Calculated properties

1. VW2CN2 (space group P-6m2): optB88-vdW density of states within about 0.2 eV of the Fermi energy 0.339 states/eV per atom
2. YScCu (space group P4/nmm), neutral Y-on-Sc antisite, 24-atom cell, from the pure elements: DFT-HSE06 (remark: doubtful: it includes the strain energy of another functional's geometry) formation energy 0.4 eV
3. TiAlIr2Co8 (space group P-4m2, #115): TM calculated band-gap energy 0.0 eV
4. FeRh2Ge (space group I4/mmm, #139), (100) face, 7.9 Å film: DFT-PBEsol density of states within about 0.2 eV of the Fermi energy 0.896 states/eV per atom, spin polarisation in the vicinity of the Fermi level -32.97 %, largest on-site spin moment 3.229 μ_B